First-principles data

We ran GGA-PBEsol on ZnSiN2 [R3m] and found that its lattice constant a is 3.059 Å, its lattice constant c is 15.49 Å, its density is 4.821 g/cm³ and its mean distance to the nearest neighbour is 1.779 Å.

We ran GGA-PBEsol on NaAu2N [P4/mmm] and found that its lattice constant a is 4.145 Å, its lattice constant c is 4.875 Å, its density is 8.544 g/cm³ and its mean distance to the nearest neighbour is 2.164 Å.

When ordered Ta0.5Nb0.5C [P-6m2] (under 3 GPa pressure) is calculated with GGA-PBEsol, the lattice constant a is 3.078 Å, the lattice constant c is 5.297 Å, the density is 11.38 g/cm³, the mean distance to the nearest neighbour is 2.216 Å and the mean distance from the C site to its 6 nearest neighbours is 2.216 Å.

We ran GGA-PBE on ordered AlAs0.5Sb0.5 [P3m1] and found that its lattice constant a is 4.216 Å, its lattice constant c is 6.949 Å, its density is 3.891 g/cm³ and its mean distance to the nearest neighbour is 2.544 Å.